DFT results

One impact of a neutral 25 eV Ar atom on α-cristobalite SiO<sub>2</sub>(101) slab terminated by 2.4 OSiMe3 per nm² and 2.4 OH per nm² (incident normal to the surface, aimed at a point 0.1 Å from the highest Si atom, on a line 0.87 Å from H 2.2 Å above the top and 1.28 Å from C 1.2 Å above the top, slab at 0 K, depths below the host's highest atom, with negative values above it) was studied in r2SCAN molecular dynamics (remark: one trajectory, not a mean), where its shortest projectile–atom distance in the 1.2 fs snapshot equals 2.98 Å, its shortest projectile–atom distance in the 7.1 fs snapshot equals 2.37 Å, its shortest projectile–atom distance in the 13 fs snapshot equals 1.83 Å, its shortest projectile–atom distance in the 19 fs snapshot equals 1.52 Å, its shortest projectile–atom distance in the 26 fs snapshot equals 2.08 Å and its shortest projectile–atom distance in the 33.1 fs snapshot equals 1.93 Å.
One impact of a neutral 25 eV Kr atom on Si(100)-(2×1), with one Cl on each dimer atom (incident along the normal, aimed at a point 0.1 Å from the highest Si atom, on a line that passes 0.75 Å from Cl 1.9 Å above the top and 0.10 Å from Si at the top, slab at 0 K, depths below the host's highest atom, negative above it) was studied in r2SCAN molecular dynamics (remark: one trajectory, not a mean), where its shortest projectile–atom distance in the 56.4 fs snapshot equals 2.77 Å, its shortest projectile–atom distance in the 73.4 fs snapshot equals 2.63 Å, its shortest projectile–atom distance in the 122.7 fs snapshot equals 2.64 Å, its shortest projectile–atom distance in the 248.4 fs snapshot equals 3.31 Å, its shortest projectile–atom distance in the 371.4 fs snapshot equals 3.31 Å and its shortest projectile–atom distance in the 449.4 fs snapshot equals 3.98 Å.
One impact of a neutral 25 eV He atom on m-HfO<sub>2</sub>(-111) fluorinated to 18.3 F atoms/nm² (vertical incidence, aimed 0.1 Å from the highest Hf, line passing 0.54 Å from an F at z = +1.8 Å and 0.10 Å from an Hf at z = 0 (z up from the top), slab 0 K, depth below the host's top atom, negative above) was studied in r2SCAN molecular dynamics (remark: one trajectory, not a mean), where its shortest projectile–atom distance in the 11.7 fs snapshot equals 2.04 Å, its shortest projectile–atom distance in the 13.9 fs snapshot equals 1.98 Å, its shortest projectile–atom distance in the 22.7 fs snapshot equals 1.77 Å, its shortest projectile–atom distance in the 31.9 fs snapshot equals 1.50 Å, its shortest projectile–atom distance in the 38.7 fs snapshot equals 2.19 Å and its shortest projectile–atom distance in the 47.6 fs snapshot equals 3.04 Å.
One impact of a neutral 50 eV Ar atom on GaN(0001) with 75% of a monolayer of Cl, counted per top Ga atom (impinging along the normal 0.1 Å from the top atom (Cl), path 0.13 Å from Cl raised 2.1 Å above the top and 0.40 Å from Ga at the top, 0 K substrate, depth positive below the host's top atom, negative above) was studied in r2SCAN molecular dynamics (remark: one trajectory, not a mean), where its shortest projectile–atom distance in the 0.8 fs snapshot equals 3.67 Å, its shortest projectile–atom distance in the 5 fs snapshot equals 3.02 Å, its shortest projectile–atom distance in the 9.2 fs snapshot equals 2.38 Å, its shortest projectile–atom distance in the 13.5 fs snapshot equals 1.76 Å, its shortest projectile–atom distance in the 18.8 fs snapshot equals 1.35 Å and its shortest projectile–atom distance in the 20.1 fs snapshot equals 1.38 Å.
One impact of a neutral 15 eV Ar atom on p(2×2) buckled-dimer model of the bare Si<sub>0.5</sub>Ge<sub>0.5</sub>(100) surface (normal incidence, aimed at a point 0.1 Å from the middle of the widest gap between the top atoms, trajectory passing 0.51 Å from a Ge atom 2.9 Å below the top and 1.52 Å from a Ge atom 4.3 Å below the top, slab at 0 K, depth measured down from the host's highest atom, negative above it) was studied in r2SCAN molecular dynamics (remark: one trajectory, not a mean), where its shortest projectile–atom distance in the 1.3 fs snapshot equals 3.90 Å, its shortest projectile–atom distance in the 8.9 fs snapshot equals 3.57 Å, its shortest projectile–atom distance in the 16.6 fs snapshot equals 3.06 Å, its shortest projectile–atom distance in the 24.4 fs snapshot equals 2.61 Å, its shortest projectile–atom distance in the 32.7 fs snapshot equals 2.28 Å and its shortest projectile–atom distance in the 45.8 fs snapshot equals 1.93 Å.
Within r2SCAN molecular dynamics, one impact of a neutral 50 eV Ar atom on bare W(110) (incident at 55° from the normal, on a line that passes 1.28 Å from W at the top and 1.59 Å from W at the top, slab at 0 K, depths below the host's highest atom, negative above it) (remark: one trajectory, not a mean) is found to have a shortest projectile–atom distance in the 0.8 fs snapshot of 4.31 Å, a shortest projectile–atom distance in the 5 fs snapshot of 3.87 Å, a shortest projectile–atom distance in the 9.2 fs snapshot of 3.50 Å, a shortest projectile–atom distance in the 13.4 fs snapshot of 3.21 Å, a shortest projectile–atom distance in the 17.6 fs snapshot of 3.04 Å and a shortest projectile–atom distance in the 21.8 fs snapshot of 2.73 Å.